{"compound": "clean, unfunctionalized surface of amorphous HfO2", "system": "tetrakis(dimethylamido)hafnium adsorbed on a full inhibitor layer of aniline (bound by aniline → C6H6N* + H*; 1.7 per nm²), supercell area of 1.19 nm²", "method": "transition-state theory on optB88-vdW//r²SCAN+rVV10", "remark": "not checked against measurements; one patch of a glass that a learned potential made; with estimated vibrations", "Arrhenius Ea for molecular desorption at 250 °C [eV]": 1.75, "lg(k_des/s⁻¹), molecular desorption, T = 150 °C": 2.2, "lg(k_des/s⁻¹), molecular desorption, T = 250 °C": 6.1, "lg(k_des/s⁻¹), molecular desorption, T = 350 °C": 8.8}